The reaction Si-N + HBr → Si-Br + H-N of one molecule with one Si-N bond in a-Si4O5N2 (one bond selected for low ETS, r = 1.62 Å, CN(attacked Si) = 4 N, CN(leaving N) = 2 Si, θ(Si–N–Si) = 142°) was studied in r2SCAN+rVV10 (remark: a learned potential made the glass; the highest of 2 saddles; the attacked bond doesn't fully break), where its ΔZPE‡ relative to the separated gas molecule and glass host equals 0.04 eV.